PBE+D3 gives beta-sodium disulfide (-3% biaxial strain parallel to (11-20)) an electron band mass of 0.59 m0.

r2SCAN gives MgCd3S2Se2 (space group Cm) (-3% (001) biaxial strain, out-of-plane dimension fixed) an electron band mass of 0.17 m0.

PBEsol predicts that Y2ScInN4 (space group R3m) (-1.2% biaxial strain parallel to (11-20)) (remark: doubtful) has an electron band mass of 0.36 m0.

AM05 predicts that GaScAl2O6 (space group R3) (-0.75% biaxial strain parallel to (0001)) has an electron band mass of 0.47 m0.